DFT results

Tl₃SbSe₃ (P2₁3); r2SCAN+rVV10 shifted to the HSE06 gap; static index of refraction (electronic only): 3.26; electronic dielectric constant: 10.6; optical constant n at 589 nm: 4.12; direct optical absorption onset E_onset at 1 μm⁻¹: 1.70 eV; calculated absorption onset relative to the band gap: 0.19 eV; direct optical absorption onset E_onset at 10 μm⁻¹: 2.18 eV
Ga₂AgTlCl₈ (R-3); r2SCAN+rVV10 shifted to the HSE06 gap; static index of refraction (electronic only): 1.84; electronic dielectric constant: 3.38; optical constant n at 589 nm: 1.87; birefringence Δn at long wavelengths: 0.002; birefringence (λ = 589 nm): 0.002; Abbe number: 36
Mn₄HgCl₈ (C2/m); r2SCAN+U shifted to the HSE06 gap; static index of refraction (electronic only): 1.90; electronic dielectric constant: 3.60; optical constant n at 589 nm: 1.95; birefringence Δn at long wavelengths: 0.057; birefringence (λ = 589 nm): 0.074; Abbe number: 23
schuetteite (trimercury dioxide sulfate) (P3₁); r2SCAN shifted to the HSE06 gap; static index of refraction (electronic only): 1.99; electronic dielectric constant: 3.94; optical constant n at 589 nm: 2.05; birefringence Δn at long wavelengths: 0.162; birefringence (λ = 589 nm): 0.178; direct optical absorption onset E_onset at 1 μm⁻¹: 2.78 eV